DFT results

Within MS-PBEl, TiNbAl4 (Pm) (remark: doubtful: it includes the strain energy of another functional's geometry) is found to have an E_mix (ref. TiAl₂ and NbAl₂, both Cmmm) of -7.956 meV atom⁻¹.